DFT results

rev-vdW-DF2 predicts that the band of the antisymmetric Si-O stretch of O bonded to two Si (one mode per cell) at the reacting site after the step O-H* + Si(nPr)(OMe)3 → O-Si(OMe)3* + C3H8 on α-cristobalite SiO2(101) with 4.9 single silanols per nm² (1.6 nm² cell) (remark: the product may have lower forms) has a mean length of the stretching bonds of 1.625 Å.
r2SCAN+rVV10 predicts that the band of the Si-C stretch of CH3 bonded to Si (one mode per cell) at the reacting site after the step SiH3CH3(g) → SiH3* + CH3* (at two bonded surface atoms (bare Si and bare Si)) on otherwise hydrogen-terminated Si(110) surface (computational cell 1.3 nm² in area) (remark: the product may have lower forms) has a mean length of the stretching bonds of 1.890 Å and a Cartesian force constant between the bond's two atoms (along the bond) of 12.6 eV/Å².